crystal; theory; density [g/cm3]; energy above the lowest-energy combination of other phases [meV per atom]; expt.
orthorhombic germanium(II) selenide; vdW-DF-cx; 5.61; 7; density 5.52 g/cm³ (orthorhombic)